crystal; system; theory; remark; result
otherwise H-covered 4H-SiC(11-20); "reaction BH3(g) → BH2* + H* (dissociative adsorption; BH2 goes to the C atom and H to the Si atom) at two bonded surface atoms (bare Si and bare C), 1.07 nm² cell"; ωB97M-V//r2SCAN+rVV10; not checked against measurements; reaction energy ΔE, separated reactants → product -3.24 eV
Si(110):H with one Si–H bond per top-layer atom; reaction Si-H* + BuSH → Si-SBu* + H2 (BuSH = butanethiol), 1.25 nm² cell; r2SCAN+rVV10; not checked against measurements; "ΔE_r for forming the adsorbed products from the non-interacting reactants -0.74 eV; reaction energy between isolated reactants and isolated products -0.70 eV; E_des of the gaseous product 0.04 eV"
*CH3CHOH → *CH3CHO + *H over Co(0001); -; r2SCAN+rVV10//rev-vdW-DF2; not checked against measurements; reaction energy with each species adsorbed separately -0.79 eV
clean molybdenum (110) surface; "reaction MoCl5 → MoCl5* (between the inhibitors) at a full inhibitor layer of butylamine (bound by BuNH2 → C4H10N* + ½ H2; 5.9 per nm²), 1.54 nm² cell"; r2SCAN+rVV10; "not checked against measurements; the inhibitors move aside, over an unknown barrier"; ΔE_r for forming the adsorbed products from the non-interacting reactants -3.71 eV
amorphous HfO2 surface bearing 6.7 OH groups per nm²; "reaction C5H13O2Si* + H2O → C5H14O3Si + H* at a full inhibitor layer of trimethoxy(propyl)silane (bound by Si(nPr)(OMe)3 + H* → SiC5H13O2* + CH4O; 2.5 per nm²), 1.19 nm² cell"; rev-vdW-DF2//r2SCAN+rVV10; "r2SCAN+rVV10 missed its lab check on layers' densities and losses; one patch of a glass that a learned potential made"; "ΔE_r for forming the adsorbed products from the non-interacting reactants -0.12 eV; reaction energy between isolated reactants and isolated products 0.95 eV; E_des of the gaseous product 1.07 eV"
clean platinum (111) surface; reaction MoCl5 → MoCl4* + Cl*, 1.07 nm² cell; rev-vdW-DF2//r2SCAN+rVV10; "not checked against measurements; its electronic state is in doubt"; ΔE_r for forming the adsorbed products from the non-interacting reactants -2.58 eV
cleavage of iodine from surface-bound SiH2I, with SiH2 and I both staying adsorbed, on C54-TiSi2(111) terminated by silicon; -; RPBE//rev-vdW-DF2; not checked against measurements; reaction energy with each species adsorbed separately -0.11 eV
*CH3N(CH2)CH2C(CH2)O → *CH2N(CH2)CH2C(CH2)O + *H over Cu(111); -; RPBE//rev-vdW-DF2; not checked against measurements; reaction energy with each species adsorbed separately 0.52 eV
clean tungsten (110) surface; "reaction Mo(CO)6 → Mo(CO)5* + CO* at a full inhibitor layer of butanal (bound by butanal → C4H7O* + ½ H2; 4.0 per nm²), 1.48 nm² cell"; optB88-vdW//r2SCAN+rVV10; "not checked against measurements; the inhibitors move aside, over an unknown barrier"; ΔE_r for forming the adsorbed products from the non-interacting reactants -0.49 eV
clean ruthenium (0001) surface; "reaction Ru(tmm)(CO)3 → Ru(tmm)(CO)2* + CO* (Ru(tmm)(CO)3 = tricarbonyl(trimethylenemethane)ruthenium) at a full inhibitor layer of (dimethylamino)trimethylsilane (bound by SiMe3(NMe2) → SiC5H14N* + ½ H2; 1.9 per nm²), 1.57 nm² cell"; optB88-vdW//r2SCAN+rVV10; "not checked against measurements; the inhibitors move aside, over an unknown barrier"; ΔE_r for forming the adsorbed products from the non-interacting reactants -2.32 eV
reaction Ti(N(CH3)2)2(NH2)Cl* → Ti(N(CH3)2)2(NH2)* + Cl* on N/Ti-terminated TiN(100); -; optB88-vdW//rev-vdW-DF2; this method puts whole depositions too far uphill; reaction energy with each species adsorbed separately 1.10 eV
clean Si(001)-2×1, strained by −1.5% in its plane; reaction Te (adatom) + Si (top layer) → Te (top layer) + Si (adatom) (an adatom's exchange into the top layer), 2.29 nm² cell; rev-vdW-DF2//r2SCAN+rVV10; not checked against measurements; energy of reaction 0.60 eV
SiClN(CH3)2(a) → SiN(CH3)2(a) + Cl(a) on the Si-terminated (111) face of NiSi2; -; rev-vdW-DF2; not checked against measurements; reaction energy with each species adsorbed separately -0.19 eV
Al(CH3)3F(a) → Al(CH3)3(a) + F(a) on the Al-terminated (110) face of Al3Ti; -; rev-vdW-DF2; this method puts whole depositions too far uphill; reaction energy with each species adsorbed separately 0.08 eV
clean Si(001)-2×1; "reaction BH3(g) → BH2* + H* (dissociative adsorption; BH2 goes to the Ge atom and H to the Si atom) at the two atoms of one dimer (bare Si and bare Ge), 2.36 nm² cell"; r2SCAN+rVV10; "not checked against measurements; other bonds change too"; reaction energy ΔE, separated reactants → product -1.93 eV
carbon-doped oxide (SiCOH) with one CH3 per Si (amorphous Si22C22O33H66 model); reaction Si-CH3 + H2 → Si-H + CH4 of one molecule with one Si-CH3 bond, lowest found in a search over such bonds; r2SCAN on r2SCAN+rVV10 geometries; "the same calculation in r2SCAN+rVV10 missed its lab check on reaction energies; the glass is a bond-switching model"; reaction energy (relative to the gas-phase molecule and pristine glass, by-product in the gas phase, negative if exothermic) -0.30 eV
the reaction SiF3I* → SiF3* + I* on Si-terminated CoSi2(111); -; r2SCAN+rVV10//rev-vdW-DF2; not checked against measurements; reaction energy with each species adsorbed separately -1.59 eV
model ruthenium native oxide, disordered RuO2 on Ru(0001), OH density 3.8 per nm²; "reaction AcOH → OAc* + H* (by O-H scission; AcOH = acetic acid), 1.57 nm² cell"; rev-vdW-DF2//r2SCAN+rVV10; "not checked against measurements; its electronic state is in doubt; one patch of a glass that a learned potential made"; ΔE_r for forming the adsorbed products from the non-interacting reactants -1.23 eV
amorphous Ta2O5 with 4.7 OH per nm²; "reaction [C5H7O2]* + MoCl5 → Cl* + [C5H7O2]MoCl4* at a full inhibitor layer of acetylacetone (enol) (bound by Hacac + OH* → C5H7O2* + H2O; 3.1 per nm²), less one molecule per cell,, 1.27 nm² cell"; r2SCAN+rVV10; "not checked against measurements; in the adsorbed product the ligand only bridges to the surface; one patch of a glass that a learned potential made; the slab has a lower form"; ΔE_r for forming the adsorbed products from the non-interacting reactants -0.92 eV
CHCHCHCCH(a) → CHCCHCHC(a) + H(a) on the Si-terminated (10-12) face of NbSi2; -; rev-vdW-DF2; not checked against measurements; reaction energy with each species adsorbed separately 0.07 eV
reaction cyclo[C(CH2CH3)CH2CH2CHCH]* → EtCpH* + H* on Rh(211); EtCpH: 1-ethylcyclopentadiene; RPBE//rev-vdW-DF2; not checked against measurements; reaction energy with each species adsorbed separately -0.36 eV
AlH(CH3)2Cl* + Ir(CO)3* -> Al(CH3)2Cl* + IrH(CO)3* on Al/Ir-terminated IrAl (110); -; RPBE//rev-vdW-DF2; "this method puts whole depositions too far uphill; a bond is so stretched that an adsorbate may be little more than its pieces"; reaction energy with each species adsorbed separately 0.43 eV
cyclo[C(CHCH)CHCHCHCH]_ads → cyclo[C(CHC)CHCHCHCH]_ads + H_ads at the nickel (111) surface; -; optB88-vdW//rev-vdW-DF2; not checked against measurements; reaction energy with each species adsorbed separately -0.01 eV
fluorine-functionalized amorphous Al2O3 at a coverage of 7.2 F/nm²; reaction HfCl4 → HfCl3* + Cl*, 1.11 nm² cell; HSE06-D3(BJ)//r2SCAN+rVV10; "not checked against measurements; one patch of a glass that a learned potential made; the slab has a lower form"; ΔE_r for forming the adsorbed products from the non-interacting reactants -2.10 eV